1T-HfS2 [P-3m1], interstitial N
functional: r2SCAN+rVV10
Bader charge of the N atom in charge state +1: -1.58 e
Bader charge of the N atom in charge state 0: -1.57 e
Bader charge of the N atom in charge state -1: -1.57 e